Simulation summary

At the DFT-LDA level, intermetallic SrCo2Ga9 [No. 191] (remark: doubtful) shows a density of states within about 0.4 eV of the Fermi level of 0.258 states/eV per atom.